Calculated properties

With DFT (r2SCAN), we obtain for a Ga atom (neighbours O at 1.84, 1.86, 1.87 and 2.18 Å; H at 2.05 Å; nearest metal Ga at 2.89 Å; 1.92 Å from the defect) at an O vacancy holding one H (charge 0; as H on metal; the missing O was bonded to 2 In and 2 Ga; nearest metals Ga at 1.9 Å, Ga at 2.1 Å, In at 2.2 Å, In at 2.6 Å and Ga at 3.4 Å) in a-InGaO (In:Ga = 2:1) (remark: a learned potential made the glass; the structure isn't a minimum in HSE06; it may ionize in a larger cell; this form is never the stable one in HSE06) a s-like net spin within the atom's PAW radius of 0.016 electrons, a p-projected spin density integrated over the atomic PAW sphere of 0.017 electrons and an on-site d spin population (PAW sphere) of 0.008 electrons.
Calculations on the reaction O-H* + Zr(NMe2)4 → O-Zr(NMe2)3* + HNMe2 (first ligand exchange) on chlorinated α-Al2O3(0001) (terminal Cl: 5.1 per nm², bridging OH: 5.1 per nm²) (1.37 nm² slab cell) with HSE06-D3(BJ)//r²SCAN+rVV10 (remark: not checked against measurements) yield a pre-reaction adsorption energy, negative when bound of -1.37 eV, a reaction energy at the most stable site found, from separated reactants to separated products of -1.19 eV and a ΔE_rxn from the separated reactants to the adsorbed products, prior to desorption of 0.84 eV.
With HSE06+D3(BJ)//r²SCAN+rVV10, we obtain for a single Ni adatom on β-Si3N4(10-10) with 4.5 NH2 and 4.5 NH per nm² (unreacted with the surface) (remark: the same calculation in r2SCAN+rVV10 missed its lab check; may include a change of the surface itself; an atom lies within the surface) a single-atom adsorption strength relative to the gas-phase atom (higher = more strongly bound) of 1.12 eV.
With rev-vdW-DF2, we obtain for an ordered monolayer of the thiol C4H10S (R-SH → RS* + H*, R = butyl, H* on a surface anion) on pristine RuO2(110) (grafting density 5.1 molecules/nm², 2 per simulation cell) (remark: this kind of calculation missed its lab check; r2SCAN+rVV10's magnetism here may be an artefact; such changes were mostly too negative; without spin, though the layer may be magnetic) a work function difference (coated minus uncoated) of -2.23 eV.
Calculations on the Ca-Cu pair (Ca(Hf)–Cu(i)) in monoclinic HfO2 [P21/c, No. 14] (charge 0, spin 1/2, about C1 symmetry, nucleus: Hf with 7 O at 2.05 to 2.22 Å and 1 Cu at 2.58 Å, 2.58 Å from the atom with the most spin) with PBEsol on HSE06 geometries (remark: hardly checked against measurements for such a metal; the isotropic part lacks core polarization) yield a ¹⁷⁷Hf isotropic hyperfine parameter a_iso of -5.27 MHz and an axial part (A∥ − A_iso)/2 of the ¹⁷⁷Hf hyperfine tensor of -0.23 MHz.
With LAK on r²SCAN geometries, we obtain for InP (F-43m) with Cl replacing 3.12% of the P atoms (6.1×10²⁰ cm⁻³) (periodic array of neutral dopants, at the undoped r2SCAN+rVV10 lattice, site symmetry m, no spin-orbit coupling) (remark: not checked against measurements; the host is distorted throughout the cell) an EV(doped) − EV(undoped) with the host cores aligned of -0.016 eV, a valence-band-edge spectral weight after doping of 77 %, a Cl contribution to the valence band maximum of 1.6 %, a CBM shift upon doping, with host-core alignment of 0.061 eV, a conduction-band-edge spectral weight after doping of 78 % and an atom-projected weight of Cl at the conduction band edge EC of 0.1 %.
With DFT (r2SCAN), we obtain for Al substituting for In in bixbyite In2O3 [Ia-3, No. 206] (charge +1, C2 symmetry, local vibrational mode: the highest of 2, mostly of atoms other than the defect's Al, in a phonon gap) (remark: its lab check passed, but had no case like this; may lie within the host's longitudinal optical band) a harmonic wavenumber ν̃ of 273 1/cm.
Calculations on Al(C2H5)2F(a) → Al(C2H5)F(a) + C2H5(a), RuAl(110), Al/Ru termination with rev-vdW-DF2 yield a TS Al···C distance (bond cleavage) of 2.44 angstrom, an imaginary frequency of the transition state (magnitude, rigid slab) of 107 1/cm, a transition-state net Bader charge of the adsorbate of 0.04 e and a ZPE correction to Ea,fwd of -0.01 eV.